Computed values

rev-vdW-DF2//r2SCAN+rVV10 predicts that the etch step HBr(g) → Br (on 2 Zn) + H (on 1 O), with the surface's O-Zn formed, and F-Zn and O-Zn parted (HBr splitting its H-Br bond, starting over Zn and O) on fluorinated w-ZnO(10-10) bearing 11.9 F per nm² (1.34 nm² supercell) (remark: not checked against measurements; other bonds change too; the surface is metastable, as it has a lower form) has an energy of the same dissociation from the separated reactants to its lowest product found, which may be bonded otherwise than in the equation of -1.34 eV.